Simulation summary

| crystal | symmetry | system | functional | remark | E_f [eV/atom] |
|---|---|---|---|---|---|
| Mo2SeTe3 | C2/m | - | r²SCAN+rVV10 | - | -0.4 |
| Al4Cu3Ti7 | P4mm | - | r²SCAN-L | doubtful: it includes the strain energy of another functional's geometry | -0.3 |
| Al5NiRu4 | C2/m | - | r²SCAN | - | -0.8 |
| Cu2RhSe4 | P2/m | - | r²SCAN | - | -0.3 |
| bulk Janus 2H-MoSSe | - | 2D sheet, 1 layer | PET-OMat-S+D3(BJ) (machine-learned potential) | - | -0.7 |
| Ag2MgSe3SnTe | Cm | - | GGA-PBEsol | - | -0.4 |
| AsO6PtTl | P312 | - | r²SCAN | - | -1.0 |
| Ir2MgZn6 | R-3m | - | GGA-PBEsol | - | -0.2 |
| HfZrS2Se2 | P21/m | - | PET-OMat-S+D3(BJ) (machine-learned potential) | - | -1.5 |
| O6ScY3 | R-3 | - | r²SCAN | - | -3.9 |
| Ag2Cu | Fmmm | - | BEEF-vdW | doubtful: it includes the strain energy of another functional's geometry | 0.1 |
| Cd2PbSSe3Zn | Pm | - | BLYP | - | -0.7 |
| Mo4Pd3Pt5 | C2 | - | GGA-PBEsol | - | -0.3 |
| HfSn2S6 | P-31m | sheet, 1 layer | DFT-LDA | doubtful: it includes the strain energy of another functional's geometry | -0.8 |
| KNa2Au3AsP | R3m | - | SG4 | - | -0.4 |
| AlCu5Pt6 | Cmmm | - | r²SCAN+SOC | doubtful: it includes the strain energy of another functional's geometry | -0.4 |
| CrCuF4Mn2O4 | Immm | - | HSE | doubtful: it includes the strain energy of another functional's geometry | -2.0 |
| As3In4P | R-3m | - | OFR2 | doubtful: it includes the strain energy of another functional's geometry | -0.1 |
| Au4Ca5Ge | P4/mmm | - | PET-OMat-S (machine-learned potential) | - | -0.7 |
| PdSnSe3 | P21/m | - | optB88-vdW | - | -0.3 |
| Co4FeNi8 | C2/m | - | HSE | doubtful: it includes the strain energy of another functional's geometry | -0.1 |
| Cu5Ni5PtW | Cm | - | SevenNet-l3i5 (machine-learned potential) | - | -0.1 |
| TaCu2Al | P4mm | - | r²SCAN+SOC | - | -0.1 |
| Al3Cu2Rh | P-3m1 | - | r²SCAN | - | -0.6 |